Simulation summary

- HgYCsSe₃ (110) surface (Cmcm), 4.1 Å film: PET-MAD-S 1.6 (machine-learned potential) surface energy 0.45 J/m2
- Si₂CGe (112̄0) surface (R3m), 5.3 Å film: PBE (remark: doubtful: it includes the strain energy of another functional's geometry) surface energy 1.16 J/m2
- AlGa₃P₃As (112̄0) surface (R3m), 7.8 Å film: SCAN (remark: doubtful: it includes the strain energy of another functional's geometry) surface energy 0.88 J/m2
- tantalum(IV) carbide (TaC) (P6₃mc), (112̄0) facet, 3.4 Å film: PBEsol (remark: doubtful: it includes the strain energy of another functional's geometry) surface energy 2.49 J/m2; vs experiment: TaC (phase not stated): mean surface energy 1.29 J/m² (1373 K)
- ZnMgSSe (112̄0) surface (P3m1), 6.0 Å film: LDA (remark: doubtful: it includes the strain energy of another functional's geometry) surface energy 0.51 J/m2
- monoclinic zirconium(IV) oxide (010) surface, 10.5 Å film: LDA (remark: doubtful: it includes the strain energy of another functional's geometry) surface energy 2.59 J/m2; vs experiment: ZrO2 (monoclinic, P21/c): mean surface energy 1.9 J/m² (surface enthalpy, derived from experimental data)
- ZnO (F-43m), (110) surface, 8.1 Å film: SevenNet-0+D3(BJ) (machine-learned potential) surface energy 1.18 J/m2
- alpha-nickel sulphide (101̄0) surface (P6₃/mmc), 8.8 Å film: vdW-DF-C09 surface energy 1.02 J/m2
- ordered Cd₀.₅Hg₀.₅S (112̄0) surface (P3m1), 8.3 Å film: PBE (remark: doubtful: it includes the strain energy of another functional's geometry) surface energy 0.22 J/m2
- Ni₄Pd (100) surface (C2/m), 3.6 Å film: EAM (force field) surface energy 1.90 J/m2
- pyrite-type SnO2 (Pa-3), (001) surface, 5.1 Å film: MACE-MPA-0 (machine-learned potential) surface energy 1.26 J/m2
- SrFe2As2 (I4/mmm), (101) surface, 3.8 Å film: PBE (remark: doubtful) surface energy 1.11 J/m2
- ordered Ta₀.₅Nb₀.₅N (010) surface (Pmc2₁), 17.2 Å film: PBE surface energy 0.94 J/m2
- W₃Ge₂Si₄ (010) surface (C2/m), 4.6 Å film: PET-MAD-S 1.6 (machine-learned potential) surface energy 1.96 J/m2
- cadmium dichloride (CdCl₂) (Pnnm), (001) facet, 7.8 Å film: rSCAN (remark: doubtful: it includes the strain energy of another functional's geometry) surface energy 0.29 J/m2
- W₂Ti (010) surface (Cmmm), 13.5 Å film: EAM (force field) surface energy 1.84 J/m2
- V (Im-3m), (311) surface, 5.0 Å film: MEAM (force field) surface energy 2.58 J/m2; vs experiment: V (bcc, Im-3m): mean surface energy 2.5 J/m²
- bismuth iron oxide (BiFeO₃) (R3c), (112̄0) facet, 10.9 Å film: PBEsol (remark: not the ground state; doubtful: the cells may differ in a second way, such as a distortion that only some of them made, so their differences needn't come from the stated change) surface energy 0.86 J/m2
- scandium orthoaluminate (ScAlO₃) (R3c), (112̄0) facet, 10.1 Å film: PBE (remark: doubtful: it includes the strain energy of another functional's geometry) surface energy 1.52 J/m2
- MnNb (010) surface (Cmmm), 4.5 Å film: PBE surface energy 1.95 J/m2
- indium monochloride (InCl) (Cmcm), (100) facet, 6.4 Å film: PET-MAD-S 1.6 (machine-learned potential) surface energy 0.22 J/m2
- cadmium(II) telluride (CdTe), (110) facet, 14.0 Å film: PBE surface energy 0.20 J/m2
- NiTiSi₂ (001) surface (Pmmn), 4.8 Å film: PET-OMat-S (machine-learned potential) surface energy 0.98 J/m2
- hcp hafnium metal (0001) surface (P6₃/mmc), 12.6 Å film: WC (remark: doubtful: it includes the strain energy of another functional's geometry) surface energy 1.84 J/m2